cubic sodium copper iodide (Na3CuI4) (P-43m) | MACE-MPA-0 (machine-learned potential) | incompressibility 16 GPa
WMo3Se2Te6 (P-6m2) | rev-vdW-DF2 | incompressibility 42 GPa
SnTeO4 (Cmmm) | MACE-MPA-0+D3(BJ) (machine-learned potential) | incompressibility 175 GPa
rhombohedral cadmium rhodium mercury silicide (Cd4Rh2HgSi) (R3m) | PET-OMAD-S (machine-learned potential) | incompressibility 72 GPa